DFT results

compound & space group & system & method & remark & result & lab value \\
\hline
AlGaB$_{2}$N$_{4}$ & R3m & +0.5% biaxial strain in the (0001) plane & r2SCAN & without LO-TO splitting & highest-frequency Γ mode without LO–TO splitting 1160 cm⁻¹ & - \\
Al$_{5}$Rh$_{3}$ & Fmm2 & - & PBEsol & - & average DOS within approximately ±0.2 eV of the Fermi level 0.421 states/eV per atom & - \\
HgAgCuGeS$_{4}$ & I-4 & - & PBEsol & - & bulk elastic modulus 73 GPa & - \\
Ba2Nb2O7 & C2/m & +1.5% uniaxial strain along [010] & G0W0+BSE & - & E$_{B}$ of the lowest-lying direct exciton 1.655 eV; first bright exciton energy E$_{X}$ 4.330 eV; index of refraction at 589 nm (excitons included) 1.898 & - \\
AsSAt & P2$_{1}$/m & - & r2SCAN & - & lowest optical-branch frequency at the BZ center (negative for an imaginary mode) -63.32 cm⁻¹; average ε$_{∞}$ 10.60; directionally averaged long-wavelength refractive index 3.256 & - \\
Al$_{3}$GaN$_{4}$ & P3m1 & -0.75% uniaxial strain along [0001] & PBEsol on HSE06 bands + spin-orbit coupling & - & orientation-averaged electron mobility at 300 K 859.6 cm² V⁻¹ s⁻¹; electron mobility μ$_{e}$ in the loading direction at T = 300 K 601.0 cm² V⁻¹ s⁻¹; electron mobility μ$_{e}$ at 300 K averaged over directions normal to the stress axis 988.9 cm² V⁻¹ s⁻¹; μ$_{h}$ (300 K, directional average) 23.65 cm² V⁻¹ s⁻¹; μ$_{h}$ along the stress axis at 300 K 0.507 cm² V⁻¹ s⁻¹; average hole mobility perpendicular to the stress at 300 K 35.22 cm² V⁻¹ s⁻¹ & Al0.75Ga0.25N (alloy, P63mc): electron mobility = 23.3 cm²/(V s) (film, 8.1e+18 carriers per cm³, n-type, Si-doped) \\
InMgRbBr$_{6}$ & P312 & on the lattice of RbCdInBr6 & r2SCAN+D3(BJ)-ATM & - & calculated E$_{g}$ (direct) 3.372 eV & - \\
Al$_{4}$InPAs$_{4}$ & Imm2 & - & r2SCAN & - & cell volume per atom 23 Å³ per atom & - \\
Pd$_{3}$Se$_{2}$ & R32 & at 5 GPa & HSE06 & - & average DOS within approximately ±0.2 eV of the Fermi level 0.279 states/eV per atom & - \\
Ga$_{2}$GeS & I-42d & - & MACE-MPA-0 (machine-learned potential) & - & elastic constant C$_{44}$ 27.42 GPa; ν (Hill average) 0.324; polycrystalline longitudinal sound velocity 4.446 km/s; aggregate shear-wave velocity V$_{S}$ 2.268 km/s; elastic-constant Debye temperature T$_{D}$ 266.9 K & - \\
Ni$_{10}$PtFe & C2/m & -2.4% uniaxial strain along [010], other dimensions held & SevenNet-0 (machine-learned potential) & - & energy relative to the unstrained structure 5.682 meV/atom; stress along the uniaxial loading direction (positive for tension) -6.829 GPa & - \\
YAu4Sn & P6/mmm & - & PBEsol & - & lowest optical-branch frequency at the BZ center (negative for an imaginary mode) 25.71 cm⁻¹ & - \\
WNbSiC$_{3}$ & P3m1 & -0.8% biaxial strain in the (10-10) plane & r2SCAN & - & calculated E$_{gap}$ 0.0 eV & - \\
Rh$_{2}$SrAs$_{2}$ & P3$_{2}$21 & on the lattice of SrRh2P2 & HSE06 & - & calculated E$_{gap}$ 0.3 eV & - \\
Rb2MnI4 & I4/mmm & -2.25% biaxial strain in the (001) plane, other dimensions held & M06-SX & - & total magnetic moment per atom 0.0 μB/atom & - \\
Hf$_{2}$BSe & R3m & on the lattice of Hf2CSe & HSE06 & - & calculated E$_{gap}$ 0.0 eV & - \\
AlIn$_{3}$ & Cmmm & - & optPBE-vdW & - & cell volume per atom 26 Å³ per atom & - \\
Au2Ni3AgIn2 & C222 & - & PBEsol & - & enthalpy of formation 0.0 eV per atom & - \\
L21 AlRu$_{2}$Nb & - & +1.5% uniaxial strain along [111], other dimensions held & HSE06 & - & lowest optical-branch frequency at the BZ center (negative for an imaginary mode) 198.2 cm⁻¹ & - \\
CuAgNa$_{2}$Te$_{2}$ & P-6m2 & - & mBEEF & - & cell volume per atom 25 Å³ per atom & - \\
Be3HgTe4 & P-43m & +3% biaxial strain in the (110) plane & PBEsol & - & cell volume per atom 26 Å³ per atom & - \\
Al$_{5}$P$_{2}$AsN$_{2}$ & I-4m2 & at 1.5 GPa & r2SCAN & - & lowest optical-branch frequency at the BZ center (negative for an imaginary mode) 85.68 cm⁻¹; average ε$_{∞}$ 7.106; directionally averaged long-wavelength refractive index 2.666 & - \\
TiZrSr$_{2}$O$_{6}$ & C2/m & - & r2SCAN+D3(BJ)-ATM & - & static ε$_{r}$ 68 & - \\
Cu$_{4}$SnIn & F-43m & on the lattice of InNbCu4 & HSE06 & without LO-TO splitting & highest-frequency Γ mode without LO–TO splitting 307 cm⁻¹ & - \\
NiZrO3 & R-3 & +1.5% biaxial strain in the (10-10) plane & LDA & - & total magnetic moment per atom 0.4 μB/atom & - \\
ZnPt$_{2}$Au & I-4m2 & -1% biaxial strain in the (001) plane & MACE-MPA-0 (machine-learned potential) & - & lowest optical-branch frequency at the BZ center (negative for an imaginary mode) 69.08 cm⁻¹ & - \\
InPd & Pm-3m & +0.75% uniaxial strain along [111] & MACE-MPA-0 (machine-learned potential) & without LO-TO splitting & highest-frequency Γ mode without LO–TO splitting 133 cm⁻¹ & - \\
AuZr$_{7}$ & P4/mmm & - & PBEsol & - & average DOS within approximately ±0.2 eV of the Fermi level 1.186 states/eV per atom; polycrystalline shear modulus in the Voigt-Reuss-Hill approximation 35.56 GPa; Young's modulus (Voigt–Reuss–Hill average) 96.01 GPa; elastic constant C$_{11}$ 146.6 GPa; elastic constant C$_{12}$ 78.19 GPa; elastic constant C$_{13}$ 94.50 GPa & - \\
SnAu$_{2}$Ba$_{2}$ & Immm & +1.5% biaxial strain in the (100) plane & MACE-MPA-0 (machine-learned potential) & - & lowest optical-branch frequency at the BZ center (negative for an imaginary mode) 46.51 cm⁻¹ & - \\
InSc$_{3}$N$_{4}$ & Pm-3m & at 2.5 GPa & HSE06 & - & calculated E$_{gap}$ 1.4 eV & - \\
Sb$_{4}$O$_{4}$SeS & Pm & - & rVV10 & - & cell volume per atom 22 Å³ per atom & - \\
Zn$_{2}$HgMg$_{2}$S$_{5}$ & R3m & - & r2SCAN & - & effective mass of electrons 0.22 m_e & - \\